At the PBE0-D3(BJ)//ωB97X-D3(BJ) level, dissociative electron attachment to gas-phase MoF₂Cl yielding MoFCl⁻ + F (remark: not checked against measurements) shows a thermochemical onset at 0 K of 3.32 eV. At the DLPNO-CCSD(T)/CBS//B3LYP-D4 plus ωB97M-V/SMD solvation level, the aqueous cleavage of the Si-N bond of Si(NHSiH3)2F-NHSiH3 (a cluster model of silicon nitride) by F⁻ (3 further explicit waters, etchant at 1 mol/L, associative path) (remark: this method missed its lab check; ωB97M-V's Si-N barriers are far below those from measured etch rates) shows a Gibbs energy of activation at 25 °C taken as the largest increase from the reactants or any preceding minimum of 89.1 kJ mol⁻¹ and a common logarithm of the transition-state theory (TST) rate per bond per second in 1 molar etchant at 25 °C of -2.8. At the HSE06 on r2SCAN geometries level, a Ga atom (bonded to 5 O at 1.89 to 2.03 Å) in amorphous 1:2:1 indium-gallium-zinc oxide (no defects, quench #2) (remark: such values missed their lab check; a learned potential made the glass) shows a C_Q(⁷¹Ga) of -19.2 MHz. According to r2SCAN+rVV10//rev-vdW-DF2, the reaction CH3C(C)NCCHN* → CH3C(C)NC* + HCN* on Al/Co-terminated CoAl(110) (remark: the same calculation in rev-vdW-DF2 missed its lab check; the energy of spin polarization is rev-vdW-DF2's; the slab's lower magnetic state isn't used) has an activation barrier relative to the adsorbed reactant of 1.28 eV. According to B2GP-PLYP-D3(BJ)//ωB97X-D3(BJ), gaseous ReI (name: rhenium monoiodide) (remark: not checked against measurements; probably a little low, as the bonds to iodine come out too short) has a VDE of the anion of 1.99 eV. According to LAK + Landauer transport, RuAl (CsCl-type) Σ9[1-10](221) STGB with Cu on Al sites (boundary loaded with 3.75 solute atoms per nm²) (remark: the same calculation in r2SCAN missed its lab check on pure metals' clean boundaries; may not be converged) has a RA_doped − RA_clean of 0.367 fΩ m², an area-normalized resistance of 1.27 fΩ m², an average electron reflection coefficient of 63.6 % and a specific Landauer conductance (per unit area) of 0.5017 ×10¹⁵ S/m². At the r2SCAN + harmonic transition-state theory level, a Si DB backed by three Si atoms near the Si(001)/SiO₂ interface (0.7 Å into the Si from interface 2, total charge +1, reaction: Si-H + H on an anion → bare Si + H2) (remark: one path at one site in one model; the reactants have a lower arrangement; only H's modes are counted; no tunnelling; the same calculation in HSE06 missed its lab check) shows a forward kinetic isotope effect, k_H/k_D, at 125 °C of 3.2 and a forward kinetic isotope effect, k_H/k_D, at 400 °C of 2.1. At the r2SCAN level, the titanium interstitial in hexagonal lanthanum sesquioxide (space group P-3m1) (remark: this charge state isn't settled) shows a nearest-neighbour distance d_NN of Ti (neighbour: O), charge +4 of 1.80 angstrom, a nearest-neighbour distance d_NN of Ti (neighbour: O), charge +2 of 2.22 angstrom, a nearest-neighbour distance d_NN of Ti (neighbour: O), charge +1 of 2.29 angstrom, a nearest-neighbour distance d_NN of Ti (neighbour: O), charge -1 of 2.24 angstrom and a nearest-neighbour distance d_NN of Ti (neighbour: O), charge -2 of 2.23 angstrom. At the RPBE-D3//r2SCAN+rVV10 level, adsorbed O₃ on an isolated S-deficient MoS₂ monolayer, one out of every 16 upper-face S atoms being absent (molecularly adsorbed at 0.72 per nm²) (remark: not checked against measurements; at best metastable, as a reacted form is lower in r2SCAN+rVV10) shows an adsorption energy (negative if bound) of -1.36 eV. According to LAK on r2SCAN geometries, arsenic-doped 4H-SiC (P6_3mc) with [As_C] = 7.6×10²⁰ cm⁻³ (1.56% of that sublattice) (periodically repeated neutral dopants, h site coordinated by 4 Si, r2SCAN lattice constants of the pristine host, site symmetry 3m, no SOC) (remark: the same calculation in HSE06 missed its lab check; another form is close in energy, and other methods may prefer it) has an electron optical effective mass of 0.434 m_e and an intraband plasma frequency of 1.55 eV. According to HSE06 on r2SCAN+rVV10 geometries, Al-substituted m-phase ZrO₂ (P21/c) with an Al cation fraction of 12.5% and a compensating O-vacancy fraction of 3.12% (zero stress, one Zr₂₈Al₄O₆₂ special quasirandom structure (SQS)) (remark: not checked against measurements) has a calculated electronic band gap (counting any defect levels) of 5.26 eV. According to HSE06 on r2SCAN geometries, an O atom (bonded to 2 Ga and 2 Zn; 3.01 Å from the defect) at interstitial H (charge -1; as a hydroxyl; nearest metals Zn at 2.4 Å, In at 2.7 Å, In at 2.8 Å, Ga at 2.8 Å and Ga at 3.0 Å) in amorphous 1:3:2 indium-gallium-zinc oxide (remark: such values missed their lab check; a learned potential made the glass; it may ionize in a larger cell; metals trap two of the electrons, and in HSE06 such forms are almost never as stable as charge +1) has a nuclear quadrupole coupling constant C_Q of ¹⁷O of 2.29 MHz.